Within r²SCAN, Mg2Zn3O5 in I4/mmm (+1% biaxial strain in the (001) plane) is found to have a relative change in the (001) interplanar spacing of -0.912 %. Fe4HfSi3 in P4/mmm (-2% biaxial strain in the (001) plane) was studied in r²SCAN, where its relative change in the (001) interplanar spacing equals 1.591 %. copper vanadium sulfide (Cu₂VS₄) in P4̄2m (+0.8% biaxial strain in the (001) plane) was studied in r2SCAN+D3(BJ), where its relative change in the (001) interplanar spacing equals -0.755 %. iron palladium in I4₁/amd (+0.5% biaxial strain in the (001) plane) was studied in r²SCAN, where its relative change in the (001) interplanar spacing equals -0.668 %. Within r²SCAN, Al₂GeSe in I4̄2d (+2% biaxial strain in the (001) plane) is found to have a relative change in the (001) interplanar spacing of -1.867 %. Within r²SCAN, tin silicide (Sn₃Si₇) in I4̄m2 (-1% biaxial strain in the (001) plane) is found to have a relative change in the (001) interplanar spacing of 0.815 %. Al₄PAs₃ in P4̄m2 (+1% biaxial strain in the (001) plane) was studied in r²SCAN, where its relative change in the (001) interplanar spacing equals -0.971 %. cesium rubidium calcium chloride (CsRbCaCl₄) in I4mm (-2.4% biaxial strain in the (001) plane) was studied in r²SCAN, where its relative change in the (001) interplanar spacing equals 1.189 %. Na₃H₂At in I4/mmm (-2% biaxial strain in the (001) plane) was studied in r²SCAN, where its relative change in the (001) interplanar spacing equals 0.700 %. ZnPbP2 in I-42d (+1% biaxial strain in the (001) plane) was studied in r²SCAN, where its relative change in the (001) interplanar spacing equals -0.972 %. Within r²SCAN, Ba2MgF6 in I4/mmm (+1.5% biaxial strain in the (001) plane) is found to have a relative change in the (001) interplanar spacing of -1.535 %. Within r²SCAN, BeGeN2 in I-42d (+0.8% biaxial strain in the (001) plane) is found to have a relative change in the (001) interplanar spacing of -0.631 %.